DFT results

Compound & Symmetry & Method & Result \\
\hline
Pa$_2$C$_2$BrCl & #99 & r2SCAN & energy above competing phases 30 meV/atom \\
ThPd2 & Cmcm & r2SCAN & energy above competing phases 30 meV/atom; states at Fermi level 0.59 per eV per atom \\
ThP$_2$ & #11 & r2SCAN+rVV10 & energy above competing phases 34 meV/atom; states at Fermi level 0.19 per eV per atom \\
LiBeN & #166 & r2SCAN & energy above competing phases 32 meV/atom \\
potassium hexafluoroplatinate(IV) & #62 & r2SCAN+rVV10 & energy above competing phases 29 meV/atom \\
NaMgAlH$_6$ & #146 & r2SCAN & energy above competing phases 35 meV/atom \\
Nb3NiSi3 & C2/m & r2SCAN & energy above competing phases 34 meV/atom; states at Fermi level 0.26 per eV per atom \\
BaAuSi & #71 & r2SCAN & energy above competing phases 33 meV/atom; states at Fermi level 0.51 per eV per atom \\
Sr$_2$PdAs$_2$ & #71 & r2SCAN & energy above competing phases 50 meV/atom; states at Fermi level 0.24 per eV per atom \\
UGaSi & #74 & r2SCAN & energy above competing phases -23 meV/atom; states at Fermi level 0.51 per eV per atom \\
KSiHS & #11 & r2SCAN+rVV10 & energy above competing phases 35 meV/atom \\
TiV$_2$Ru$_5$Ge$_2$ & #166 & r2SCAN & energy above competing phases 9 meV/atom; states at Fermi level 0.47 per eV per atom \\
Au$_3$InBi & #14 & r2SCAN+rVV10 & energy above competing phases 40 meV/atom; states at Fermi level 0.37 per eV per atom \\
Ca$_2$YPt & #14 & r2SCAN & energy above competing phases 25 meV/atom; states at Fermi level 0.88 per eV per atom \\
Sr$_2$Mg(BO$_3$)$_2$ & #12 & r2SCAN & energy above competing phases -27 meV/atom \\
LiSiON & #84 & r2SCAN & energy above competing phases 33 meV/atom \\